Zr3Sc3Ru2Pt4 [I4/mmm] was studied in r2SCAN+D3(BJ)+SOC, where its calculated bandgap equals 0.00 eV.